DFT results

Zr₃ON(131) (space group C2/m, no. 12) by r²SCAN -> surface energy 1.47 J/m²
La₃CoO₇ (lanthanum cobalt oxide) (space group Cmcm, no. 63) by r2SCANh -> calculated least direct gap 0.73 eV, density 6.44 g/cm³, energy above competing phases 127 meV/atom
PrMnSi (praseodymium manganese silicide) (space group P4/nmm, no. 129) by r²SCAN -> formation energy -0.59 eV per atom
Co₃S₄ (tricobalt tetrasulfide) (space group Fd-3m, no. 227), (100) facet, slab: large by RPBE -> adsorption energy of F by RPBE 0.748 eV
KAgSe (potassium silver selenide) (space group P4/nmm, no. 129) by r2SCAN+rVV10 -> shear modulus 15 GPa, Young's modulus 40 GPa
SnS₂ (tin disulfide) (space group P4₂/nmc, no. 137) by HSE06+D3 -> calculated band gap 2.09 eV [experiment: SnS2 (hexagonal, P-3m1): band gap = 2.3 eV]
Ba₃Sr₄O₇ (barium strontium oxide) (space group R-3m, no. 166) by DD-RSH-CAM with spin-orbit coupling -> calculated excess of the least direct gap over the band gap by DD-RSH-CAM 0.00 eV
YbCl2 (space group Pbca) by r²SCAN -> calculated band gap 1.34 eV
Ca3V2O7 (space group Cmc21) by r2SCAN+U -> lowest optical vibration at Γ 113 cm⁻¹
Tb-Hg compound TbHg₂ (space group P6/mmm, no. 191) by r2SCAN+D4 (remark: 4f moments left out; the magnetic order is undecided) -> net magnetic moment 0.07 μB per atom
Zr2PdAl2 (space group P4/mbm) by r²SCAN -> mean surface energy of the equilibrium shape 1.888 J/m², share of the equilibrium shape on its main form of face 51 %, flatness of the equilibrium shape 1, elongation of the equilibrium shape 1.06, sphericity of the equilibrium shape 0.97, formation energy of a 5 nm particle -0.399 eV per atom
BeGeAsP (space group Cc, no. 9), germanium-site ruthenium by the study of a defect (r2SCAN, against HSE06's band edges) -> defect's formation energy in mid-gap, under the growth that favours it 1.80 eV